(0001) face of bare rhenium, ordered monolayer of the phosphonic acid C4H11O3P (R-PO(OH)2 → RPO3H* + ½ H2, R = butyl), packing density 5.08 molecules/nm², 1 per supercell; BEEF-vdW on rev-vdW-DF2 geometries (remark: this kind of calculation missed its lab check; such changes were mostly too negative); work function change upon coating: -2.59 eV
hydroxylated wurtzite ZnO(0001), with 5.6 bridging OH per nm², ordered monolayer of the silanetriol C12H28O3Si (O-H* + R-Si(OH)3 → O-Si(OH)2R* + H2O, R = dodecyl), packing density 3.7 molecules/nm², 2 per supercell; optB88-vdW on rev-vdW-DF2 geometries (remark: this kind of calculation missed its lab check; the polar slab has an unscreened field; such changes were mostly too negative; the silanes aren't cross-linked; protons moved, so the layer isn't quite the equation's product; includes a rearrangement of the surface); WF shift vs. uncoated substrate (flat-band vacuum-level step): 1.70 eV
(100) face of bare copper, ordered monolayer of the thiol C11H22S (R-SH → RS* + ½ H2, R = undec-10-enyl), packing density 3.94 molecules/nm², 1 per supercell; optB88-vdW on rev-vdW-DF2 geometries (remark: this kind of calculation missed its lab check; without the metal adatoms that real thiolates bind; such changes were mostly too negative; noisy by about 0.05 eV); work function change upon coating: -1.13 eV
(0001) face of bare ruthenium, ordered monolayer of the phosphonic acid C18H39O3P (R-PO(OH)2 → RPO3H* + ½ H2, R = octadecyl), packing density 3.97 molecules/nm², 1 per supercell; rev-vdW-DF2 (remark: this kind of calculation missed its lab check; such changes were mostly too negative); work function change upon coating: -2.56 eV
uncovered (110) surface of SnO<sub>2</sub> with the rutile structure, ordered monolayer of the phosphonic acid C11H26NO3P (R-PO(OH)2 → RPO3H* + H*, R = 11-aminoundecyl, H* on a surface anion), packing density 3.11 molecules/nm², 2 per supercell; BEEF-vdW on rev-vdW-DF2 geometries (remark: this kind of calculation missed its lab check; sensitive to the slab's thickness; such changes were mostly too negative; a proton has passed between the heads, so the equation gives their average form); WF shift vs. uncoated substrate (flat-band vacuum-level step): -1.29 eV
(111) face of bare gold, ordered monolayer of the phosphonic acid C6H7O3P (R-PO(OH)2 → RPO3* + H2, R = phenyl), packing density 4.58 molecules/nm², 2 per supercell; rev-vdW-DF2 (remark: this kind of calculation missed its lab check; such changes were mostly too negative; without the herringbone reconstruction); work function change upon coating: -0.22 eV
bare β-Ga2O3(010), ordered monolayer of the phosphonic acid C18H39O3P (R-PO(OH)2 → RPO3H* + H*, R = octadecyl, H* on a surface anion), 1.46 molecules per nm², 1 per cell; rev-vdW-DF2 (remark: this kind of calculation missed its lab check; such changes were mostly too negative; protons moved, so the layer isn't quite the equation's product); WF shift vs. uncoated substrate (flat-band vacuum-level step): -0.38 eV
(110) face of bare tantalum, ordered monolayer of the carboxylic acid C12H25NO2 (R-COOH → RCOO* + ½ H2, R = 11-aminoundecyl), packing density 5.21 molecules/nm², 2 per supercell; optB88-vdW on rev-vdW-DF2 geometries (remark: this kind of calculation missed its lab check; such changes were mostly too negative; noisy by about 0.05 eV; a carboxylate has bent over, and binds through its carbon too); work function change upon coating: -1.47 eV
bare GaN(10-10), ordered monolayer of the amine C8H19N (R-NH2 → RNH2*, R = octyl), 3.04 molecules per nm², 1 per cell; BEEF-vdW on rev-vdW-DF2 geometries (remark: this kind of calculation missed its lab check; such changes were mostly too negative; protons moved, so the layer isn't quite the equation's product); WF shift vs. uncoated substrate (flat-band vacuum-level step): -0.65 eV
(111) face of bare iridium, ordered monolayer of the carboxylic acid C13H10O2 (R-COOH → RCOO* + ½ H2, R = biphenyl-4-yl), packing density 3.93 molecules/nm², 2 per supercell; BEEF-vdW on rev-vdW-DF2 geometries (remark: this kind of calculation missed its lab check; such changes were mostly too negative); work function change upon coating: -2.07 eV
bare tetragonal W2N(001), of the β-Mo2N type, ordered monolayer of the carboxylic acid C19H38O2 (R-COOH → RCOO* + ½ H2, R = octadecyl), 5.46 molecules per nm², 1 per cell; optB88-vdW on rev-vdW-DF2 geometries (remark: this kind of calculation missed its lab check; such changes were mostly too negative; noisy by about 0.05 eV); work function change upon coating: -1.51 eV
clean TiC(100), ordered monolayer of the thiol C8H18S (R-SH → RS* + ½ H2, R = octyl), packing density 4.29 molecules/nm², 2 per supercell; optB88-vdW on rev-vdW-DF2 geometries (remark: this kind of calculation missed its lab check; such changes were mostly too negative; noisy by about 0.05 eV); work function change upon coating: -0.79 eV
H-saturated diamond(111) with a single H bonded to each surface C atom, ordered monolayer of the alkene C10H20 (C-H* + R-CH=CH2 → C-CH2CH2R*, R = octyl), packing density 4.56 molecules/nm², 1 per supercell; optB88-vdW on rev-vdW-DF2 geometries (remark: this kind of calculation missed its lab check; such changes were mostly too negative); WF shift vs. uncoated substrate (flat-band vacuum-level step): -0.42 eV
bare Al(111), ordered monolayer of the alkyne C8H6 (R-C≡CH → RCC* + ½ H2, R = phenyl), 3.63 molecules per nm², 1 per cell; r²SCAN+rVV10 on rev-vdW-DF2 geometries (remark: this kind of calculation missed its lab check; such changes were mostly too negative; a thicker slab binds a little more weakly); work function change upon coating: -1.13 eV
(111) face of bare rhodium, ordered monolayer of the thiol C10H5F17S (R-SH → RS* + ½ H2, R = 1H,1H,2H,2H-perfluorodecyl), packing density 3.22 molecules/nm², 2 per supercell; optB88-vdW on rev-vdW-DF2 geometries (remark: this kind of calculation missed its lab check; such changes were mostly too negative; noisy by about 0.05 eV); work function change upon coating: -0.08 eV
uncovered (110) surface of GeO<sub>2</sub> with the rutile structure, ordered monolayer of the alcohol C18H38O (R-OH → RO* + H*, R = octadecyl, H* on a surface anion), packing density 4.2 molecules/nm², 3 per supercell; BEEF-vdW on rev-vdW-DF2 geometries (remark: this kind of calculation missed its lab check; sensitive to the slab's thickness; such changes were mostly too negative; protons moved, so the layer isn't quite the equation's product); WF shift vs. uncoated substrate (flat-band vacuum-level step): -2.19 eV
clean AlN(10-10), ordered monolayer of the thiol C6H5F9S (R-SH → RS* + H*, R = 1H,1H,2H,2H-perfluorohexyl, H* on a surface anion), packing density 2.16 molecules/nm², 1 per supercell; BEEF-vdW on rev-vdW-DF2 geometries (remark: this kind of calculation missed its lab check; such changes were mostly too negative); WF shift vs. uncoated substrate (flat-band vacuum-level step): -0.13 eV
bare Ag(111), ordered monolayer of the phosphonic acid C12H11O3P (R-PO(OH)2 → RPO3H* + ½ H2, R = biphenyl-4-yl), 4.63 molecules per nm², 2 per cell; r²SCAN+rVV10 on rev-vdW-DF2 geometries (remark: this kind of calculation missed its lab check; such changes were mostly too negative); work function change upon coating: -0.85 eV
bare (0001) surface of θ-TaN ending in an Ta layer, ordered monolayer of the thiol C6H6S (R-SH → RS* + ½ H2, R = phenyl), packing density 3.36 molecules/nm², 1 per supercell; r²SCAN+rVV10 on rev-vdW-DF2 geometries (remark: this kind of calculation missed its lab check; such changes were mostly too negative; a ring has leant over, and binds through its carbons); work function change upon coating: -2.02 eV
bare α-Al2O3(1-102), ordered monolayer of the carboxylic acid C19H38O2 (R-COOH → RCOO* + H*, R = octadecyl, H* on a surface anion), 2.74 molecules per nm², 2 per cell; rev-vdW-DF2 (remark: this kind of calculation missed its lab check; such changes were mostly too negative); WF shift vs. uncoated substrate (flat-band vacuum-level step): -1.07 eV
bare WC(0001), ending in W, ordered monolayer of the phosphonic acid C6H7O3P (R-PO(OH)2 → RPO3H* + ½ H2, R = phenyl), packing density 4.55 molecules/nm², 2 per supercell; optB88-vdW on rev-vdW-DF2 geometries (remark: this kind of calculation missed its lab check; such changes were mostly too negative; noisy by about 0.05 eV); work function change upon coating: -2.90 eV
clean RuO<sub>2</sub>(110), ordered monolayer of the amine C18H39N (R-NH2 → RNH2*, R = octadecyl), packing density 3.4 molecules/nm², 2 per supercell; BEEF-vdW on rev-vdW-DF2 geometries (remark: this kind of calculation missed its lab check; r2SCAN+rVV10's magnetism here may be an artefact; such changes were mostly too negative; without spin, though the layer may be magnetic); work function change upon coating: -1.87 eV
bare tetragonal SrTiO3(001), TiO2-ended, ordered monolayer of the phosphonic acid C10H6F17O3P (R-PO(OH)2 → RPO3H* + H*, R = 1H,1H,2H,2H-perfluorodecyl, H* on a surface anion), packing density 1.65 molecules/nm², 1 per supercell; optB88-vdW on rev-vdW-DF2 geometries (remark: this kind of calculation missed its lab check; such changes were mostly too negative); WF shift vs. uncoated substrate (flat-band vacuum-level step): -0.60 eV
bare CoSi2(111), ending in a Si-Co-Si trilayer, ordered monolayer of the amine C4H11N (R-NH2 → RNH2*, R = butyl), 4.1 molecules per nm², 2 per cell; BEEF-vdW on rev-vdW-DF2 geometries (remark: this kind of calculation missed its lab check; such changes were mostly too negative; not every molecule is bonded to the surface); work function change upon coating: -2.34 eV
bare NiAl(110), ordered monolayer of the phosphonic acid C6H7O3P (R-PO(OH)2 → RPO3H* + ½ H2, R = phenyl), 4.33 molecules per nm², 2 per cell; rev-vdW-DF2 (remark: this kind of calculation missed its lab check; such changes were mostly too negative); work function change upon coating: -2.00 eV
clean TiN(100), ordered monolayer of the thiol C6HF5S (R-SH → RS* + ½ H2, R = pentafluorophenyl), packing density 2.8 molecules/nm², 1 per supercell; rev-vdW-DF2 (remark: this kind of calculation missed its lab check; such changes were mostly too negative); work function change upon coating: 1.86 eV
(111) face of bare platinum, ordered monolayer of the carboxylic acid C13H10O2 (R-COOH → RCOO* + ½ H2, R = biphenyl-4-yl), packing density 3.75 molecules/nm², 1 per supercell; BEEF-vdW on rev-vdW-DF2 geometries (remark: this kind of calculation missed its lab check; such changes were mostly too negative); work function change upon coating: -1.82 eV
(0001) face of bare cobalt, ordered monolayer of the phosphonic acid C10H6F17O3P (R-PO(OH)2 → RPO3* + H2, R = 1H,1H,2H,2H-perfluorodecyl), packing density 3.17 molecules/nm², 1 per supercell; r²SCAN+rVV10 on rev-vdW-DF2 geometries (remark: this kind of calculation missed its lab check; such changes were mostly too negative); work function change upon coating: -0.13 eV
clean h-La<sub>2</sub>O<sub>3</sub>(0001) surface, ordered monolayer of the amine C8H19N (R-NH2 → RNH2*, R = octyl), packing density 3.74 molecules/nm², 2 per supercell; BEEF-vdW on rev-vdW-DF2 geometries (remark: this kind of calculation missed its lab check; such changes were mostly too negative); WF shift vs. uncoated substrate (flat-band vacuum-level step): -1.15 eV
bare Ni(111), ordered monolayer of the alkyne C8H6 (R-C≡CH → RCC* + ½ H2, R = phenyl), 3.85 molecules per nm², 2 per cell; BEEF-vdW on rev-vdW-DF2 geometries (remark: this kind of calculation missed its lab check; such changes were mostly too negative); work function change upon coating: -1.16 eV
bare (001) surface of the monoclinic polymorph of WO<sub>3</sub>, ordered monolayer of the phosphonic acid C11H26NO3P (R-PO(OH)2 → RPO3H* + H*, R = 11-aminoundecyl, H* on a surface anion), packing density 3.69 molecules/nm², 2 per supercell; optB88-vdW on rev-vdW-DF2 geometries (remark: this kind of calculation missed its lab check; such changes were mostly too negative; protons moved, so the layer isn't quite the equation's product); WF shift vs. uncoated substrate (flat-band vacuum-level step): -1.73 eV
fully OH-capped 4H-SiC(0001) surface, one OH per topmost Si, ordered monolayer of the aminosilane C10H17NSi (O-H* + R-SiMe2(NMe2) → O-SiMe2R* + HNMe2, R = phenyl), packing density 3.05 molecules/nm², 2 per supercell; r²SCAN+rVV10 on rev-vdW-DF2 geometries (remark: this kind of calculation missed its lab check; on the hexagonally stacked one of this polytype's two terraces; such changes were mostly too negative; the uncoated slab has two close forms, which differ in work function); WF shift vs. uncoated substrate (flat-band vacuum-level step): -0.33 eV